- AlN(10-10) surface with one NH2 on every surface Al atom and one H on every surface N atom, etch step *Al + *NH + HCl(g) + H2O(g) → *Al-Cl + *NH-H + H2O(g) (HCl splitting its H-Cl bond over Al and NH, with H2O as the proton's relay), in-plane cell area of 0.93 nm²: r2SCAN+rVV10 length of the newly formed Al–Cl bond in the product 2.31 angstrom, length of the newly formed N–H bond in the product 1.02 angstrom